DFT results

1. rhodium metal (Rh) [Fm-3m, no. 225], cleavage along a (111) plane doped with Cu at Rh sites, 4.0 Cu atoms/nm² (1 per 4 primitive surface cells), charge-neutral supercell, cleaved between atomic layers 2.19 Å apart: r²SCAN+rVV10 on r²SCAN geometries (remark: the same calculation in r2SCAN missed its lab check; r2SCAN probably overstates the clean faces' magnetism) E_seg per Cu atom (bulk → relaxed cleavage surface, negative values weaken cohesion) -0.33 eV, relaxed (W_sep − W_sep,pure)/W_sep,pure -4.0 %